First-principles data

Within r2SCAN meta-GGA, Rh₂Al₉ (0 0 1) [P2₁/c, #14] (half a layer of Rh termination above Al) is found to have an electron work function of 3.9 eV.
Within r2SCAN meta-GGA, R-phase Mg₂₃Al₃₀ (0001) (6 Mg termination above 3 Al) is found to have an electron work function of 3.5 eV.
Within r2SCAN meta-GGA, the (100) surface of Ba5Sr4In4 [I4/m] (ending in half a plane of Ba over BaSrIn) is found to have an electron work function of 2.4 eV.
Within r2SCAN meta-GGA, the (101) surface of HfVSi [P4/nmm] (ending in V over 2 Si) is found to have an electron work function of 4.0 eV.
Within r2SCAN meta-GGA, Ca₅Ni₁₅B₄ (101̄0) [P6₃/mmc, #194] (Ca₅Ni₅B₂ termination above 8 Ni) is found to have an electron work function of 3.6 eV.
Within r2SCAN meta-GGA, cubic scandium dodecaboride (1 0 0) (4 B termination above 4 B) is found to have an electron work function of 5.1 eV.
The (101) surface of Mn6Ga2C [P4/mmm] (ending in Mn2C over MnGa) was studied in r2SCAN meta-GGA, where its electron work function equals 3.7 eV.
Within r2SCAN meta-GGA, BaAg₂GaSn (1 1 2) [Imm2, #44] (Ag termination above Ag and BaSn) is found to have an electron work function of 3.3 eV.
Heusler Co₂ZrSn (1 1 0) [Fm3̄m, #225] (Co₂ZrSn termination above Co₂ZrSn) was studied in r2SCAN meta-GGA, where its electron work function equals 4.1 eV.
The (001) surface of Mn6N [C2/m] (ending in N over 3 Mn) was studied in r2SCAN meta-GGA, where its electron work function equals 5.0 eV.
Within r2SCAN meta-GGA, the (103) surface of Fe3AlSi2 [P4/mmm] (ending in Fe3AlSi2 over Fe3AlSi2) is found to have an electron work function of 4.8 eV.
Within r2SCAN meta-GGA, the (110) surface of LaZn4 [Cmcm] (ending in Zn over La) is found to have an electron work function of 3.5 eV.
Within r2SCAN meta-GGA, Ta₃Te₄ (6 0 1̄) [C2/m, #12] (Ta termination above half a layer of Te, Ta, half a layer of Te and Ta) is found to have an electron work function of 4.1 eV.
The (001) surface of Mg2In3Sn3 [Pmmm] (ending in 2 Sn over MgIn) was studied in r2SCAN meta-GGA, where its electron work function equals 4.4 eV.
Within r2SCAN meta-GGA, Sc₆FeSb₂ (0001) [P6̄2m, #189] (Sc₃Fe termination above Sc₃Sb₂) is found to have an electron work function of 2.9 eV.
The (010) surface of Cr3AlB4 [Pmmm] (ending in CrAlB2 over Cr2B2) was studied in r2SCAN meta-GGA, where its electron work function equals 4.6 eV.
Within r2SCAN meta-GGA, P3-NaVS₂ (101̄1) (S termination above Na and V) is found to have an electron work function of 3.9 eV.
4H-barium ruthenate (101̄0) [P6₃/mmc, #194] (Ba₂O₂ termination above 2 O) was studied in r2SCAN meta-GGA, where its electron work function equals 2.1 eV.
Gd₂Cu₂In (1 1 0) [P4/mbm, #127] (half a layer of Gd termination above Cu) was studied in r2SCAN meta-GGA, where its electron work function equals 3.5 eV.
The (100) surface of BiPtTe [P213] (ending in BiTe over 2 Pt) was studied in r²SCAN+rVV10, where its electron work function equals 4.4 eV.
Within r2SCAN meta-GGA, Ca₅Ag₂Ga (1 1 0) [I4/mcm, #140] (Ca₄Ag₂ termination above Ag) is found to have an electron work function of 3.0 eV.
A15 Ti₃Ir (1 1 0) [Pm3̄n, #223] (half a layer of Ti termination above Ti and Ir) was studied in r2SCAN meta-GGA, where its electron work function equals 3.3 eV.
Within r2SCAN meta-GGA, the (10-10) surface of Yb2Pb [P63/mmc] (ending in YbPb over 2 Yb) is found to have an electron work function of 3.6 eV.
Within r2SCAN meta-GGA, the (0001) surface of YAuGe [P63mc] (ending in half a plane of Y over Ge) is found to have an electron work function of 2.5 eV.
ullmannite nickel antimony sulfide (2 1 0) (2 Sb termination above Ni) was studied in r2SCAN meta-GGA, where its electron work function equals 4.8 eV.
Within r2SCAN meta-GGA, In₂Ti₅N₃ (011̄2) [R3̄m, #166] (In termination above Ti, Ti, N and TiN) is found to have an electron work function of 3.7 eV.
YZn₁₂ (1 1 0) [I4/mmm, #139] (half a layer of Zn termination above YZn₂) was studied in r2SCAN meta-GGA, where its electron work function equals 4.1 eV.
The (10-11) surface of NiAs-type CuSn [P63/mmc] (ending in Cu over Sn) was studied in r2SCAN meta-GGA, where its electron work function equals 4.2 eV.
The (001) surface of Ru2Ge3 [P-4c2] (ending in 2 Ge over Ru) was studied in r2SCAN meta-GGA, where its electron work function equals 4.6 eV.
Within r2SCAN meta-GGA, L21 LaAg₂In (1 0 0) (2 Ag termination above LaIn) is found to have an electron work function of 4.0 eV.
CaMg₄Sn₂ (1 0 0) [P4₂/mnm, #136] (Ca termination above Mg) was studied in r2SCAN meta-GGA, where its electron work function equals 3.3 eV.
Within r2SCAN meta-GGA, W₂Rh₃Zn (1 0 1) [P4/mmm, #123] (WRh termination above RhZn) is found to have an electron work function of 4.3 eV.